Simulation summary

vdW-DF3-opt2 gives Ti2ZrSeTe5 in P3m1 (on the lattice of Hf2ZrSeTe5) a density of states N(E) averaged over approximately E<sub>F</sub> ± 0.2 eV of 0.510 states/eV per atom.
r2SCAN-L gives the Ta-Nb compound TaNb<sub>2</sub> in Cmmm a density of states N(E) averaged over approximately E<sub>F</sub> ± 0.2 eV of 1.487 states/eV per atom.